1. Cs3Pb2I2Br5 (space group I4/mmm): r2SCAN+rVV10 ΔH_f -1.49 eV atom⁻¹
2. MnPd3Zn12 (space group P4/mmm): r2SCAN meta-GGA ΔH_f -0.29 eV atom⁻¹
3. Pt5SnSb (space group P4/mmm): r2SCAN meta-GGA ΔH_f -0.34 eV atom⁻¹
4. SrZn2Si2 (space group P4/nmm): r2SCAN meta-GGA ΔH_f -0.32 eV atom⁻¹